Computed values

At the r2SCAN+rVV10 level, the (101) surface of AgCuAl2Te4 (I-4) (ending in Te over Al and, on the other side, ending in Cu over Te) shows a mean surface energy of 0.49 J/m² and a mean tensile surface stress averaged over directions of 0.2 N/m.
According to HSE06, the tetragonal AgGaGeSe₄(001) surface (I4̄, No. 82) (top layer a half-occupied layer of Ge, then 2 Se, from the bulk band edges) has an ionization energy of 6.2 eV.
According to r2SCAN, the La_Y + Y_La antisite pair in orthorhombic LaY₇O₁₂ (I2₁2₁2₁, No. 24) (charge: 0) has an energy to exchange two nearby atoms of -0.05 eV.
According to r2SCAN, the (001) surface of Rb2WO4 (C2/m) (ending in O over O and Rb, from the bulk band edges) has an electron affinity of 1.6 eV.
According to r2SCAN, the tetragonal CaIr₂Si₂(103) surface (I4/mmm, No. 139) (top layer Ir, then Si) has an outer atoms move out from slab middle (Ir) of -0.25 Å.
According to r2SCAN with HSE06 band edges, Hᵢ in monoclinic K₂ZrGe₂O₇ (C2/c, No. 15) (under the most favorable growth conditions for the defect) has a formation energy with Fermi level in mid gap of 0.30 eV.
According to r2SCAN+rVV10, the monoclinic SbTeSe(001) surface (C2/m, No. 12) (top layer Sb, then Se) has a work function of 4.0 eV.
According to r2SCAN+rVV10 with HSE06 band edges, N on S's site in Ge4SeS3 (P-1) (site 2i at 0.21 0.69 0.15) (remark: further charges may be stable) has a transition level above valence band (0/-1) of 0.22 eV and a transition level below conduction band (0/-1) of 1.41 eV.
At the r2SCAN with HSE06 band edges level, N_O in orthorhombic PbZrO₃ (Pbam, No. 55) (4f site at (0, 0.5, 0.27)) shows a unpaired electrons (charge +2) of 1, a unpaired electrons (charge +1) of 0.00 and a unpaired electrons (charge -1) of 0.00.
At the HSE06 level, a disordered solid solution of CuGa(Te₁₋ₓSeₓ)₂ (x = 0.896) (I4̄2d, No. 122) shows a calculated band gap with spin-orbit coupling of 1.30 eV and a calculated gap bowing of 0.68 eV.
According to r2SCAN with HSE06 band edges, Ca_Si in β-SiC has a zero phonon line (electron capture at charge +1) of 1.28 eV, a relaxation energy (electron capture at charge +1) of 0.41 eV, a mean phonon energy (electron capture at charge +1) of 51 meV, a lower bound on the Huang Rhys factor (electron capture at charge +1) of 8.1, a classical barrier to nonradiative capture (electron capture at charge +1) of 0.45 eV and an emission peak if radiative (electron capture at charge +1) of 0.86 eV.
At the r2SCAN level, a neutral O vacancy in spinel ZnGa2O4 (Fd-3m) (O-rich) shows a unrelaxed formation energy of 5.53 eV and a change of net moment of 0.0 μB.
According to r2SCAN, the rhombohedral Ca₄Ag₃Sn(0001) surface (R3̄m, No. 166) (top layer a half-occupied layer of Ag, then Ca, Ag, Ca and Sn) has an outer atoms move out from slab middle (Ag) of -0.44 Å.
According to r2SCAN with HSE06 band edges, Mg_Be in tetragonal MgBeSi₂P₄ (I4̄, No. 82) (under the most favorable growth conditions for the defect) (remark: Its formation energy is below zero at every Fermi level, so either the crystal takes up this defect in bulk, or a competing phase that would limit it isn't listed) has a formation energy with Fermi level in mid gap of -0.12 eV.
According to HSE06, the monoclinic PdP₂(100) surface (C2/c, No. 15) (top layer P, then Pd, from the bulk band edges) has an electron affinity of 4.6 eV.
At the r2SCAN level, the orthorhombic BaSrSi(100) surface (Pnma, No. 62) (top layer Ba, then Sr, from the bulk band edges) (remark: The ionisation energy lies outside the usual range, so it may be wrong) shows an ionization energy of 1.8 eV.
According to r2SCAN, the orthorhombic YCo₂AsN(001) surface (Cmcm, No. 63) (top layer Co, then N and, on the other side, top layer YAs, then Co) has a mean surface energy of 1.76 J/m² and a mean tensile surface stress averaged over directions of 1.7 N/m.
At the r2SCAN level, the tetragonal Mn₈N(101) surface (I4/mmm, No. 139) (top layer a half-occupied layer of N, then 3 Mn) shows an outer atoms move out from slab middle (N) of -1.03 Å.
At the DD-RSH-CAM level, O on P's site in orthorhombic SiP2 (Pbam) (site 4g at 0.17 0.3 0) shows a transition level above valence band (+1/0) of 1.11 eV, a transition level below conduction band (+1/0) of 0.83 eV, a transition level above valence band (0/-1) of 1.57 eV and a transition level below conduction band (0/-1) of 0.37 eV.
At the HSE06 level, the (010) surface of Al2GeO4F2 (Pnma) (ending in F over AlO, from the bulk band edges) shows an ionization energy of 10.9 eV.
According to r2SCAN+U, the triclinic La₅Mo₂O₁₂(010) surface (P1, No. 1) (top layer 2 La, then 4 O) has a mean surface energy of 1.18 J/m² and a mean tensile surface stress averaged over directions of 0.3 N/m.
At the r2SCAN+rVV10 level, the monoclinic Hg₃ZrS₂Cl₆(111̄) surface (P2₁/c, No. 14) (top layer Hg, then Cl, from the bulk band edges) shows an electron affinity of 4.4 eV.
At the r2SCAN+rVV10 level, the tetragonal CdSnAs₂(100) surface (P4̄m2, No. 115) (top layer SnAs, then CdAs) shows a work function of 4.4 eV.
According to r2SCAN, the tetragonal CaRh₂P₂(001) surface (I4/mmm, No. 139) (top layer Ca, then P) has a work function of 2.3 eV.